Calculated properties

1. K2 O4 Sc1 Y1 (No. 10): r2SCAN meta-GGA density 3.86 g/cm³, energy above competing phases 23 meV/atom, cohesive energy 5.65 eV/atom